rhombohedral ordered GaTe0.25Se0.5S0.25 (#160) by DFT (LDA) -> elastic stiffness constant C13 13.19 GPa, elastic stiffness constant C33 31.94 GPa, elastic stiffness constant C44 11.25 GPa, Poisson's ratio (Hill) 0.238
rhombohedral H2ZrMoO6 (#148) by DFT-PBEsol -> calculated direct band gap 1.667 eV
PtGa4 (Ccce) by PET-MAD-S 1.6 (machine-learned potential) (remark: doubtful: it relaxed to a cell whose proportions differ from the given one's by over 8%) -> G_Hill 20.77 GPa, isotropic Young's modulus in the Voigt–Reuss–Hill (VRH) scheme 57.55 GPa, Poisson's ratio (Hill) 0.386, polycrystalline longitudinal sound velocity 3.629 km/s, aggregate shear-wave velocity VS 1.565 km/s, Debye temperature ΘD from the average sound velocity 198.8 K
hexagonal ZrCrN2 (#187) by DFT-PBE (remark: not the ground state) -> magnetic moment 0.75 μB per atom
tetragonal Li8O3S (#111) by DFT-PBE -> directionally averaged hole effective mass (harmonic mean) 1.641 m_0
corundum-type indium(III) oxide, -1.5% axial strain in the [0001] direction by DFT-PBEsol -> lattice parameter a 5.529 angstrom, unit-cell parameter c 14.30 angstrom, density 7.306 g/cm³, average nearest-neighbor distance 2.126 angstrom, shortest In–neighbor distance in the first coordination shell 2.126 angstrom, maximum first-shell In–neighbour separation r_max 2.253 angstrom [experimental value: unstrained In2O3 (corundum type, R-3c): a = 5.49, c = 14.52 Å; unstrained In2O3 (rhombohedral, R-3c): density = 7.31 g/cm³]
tetragonal WTeMo2O12 (#75) by DFT-r2SCAN -> average volume per atom 13.2 Å^3/atom
hexagonal Zr3Si3N8 (#174) by HSE06@PBE -> calculated E_gap 3.29 eV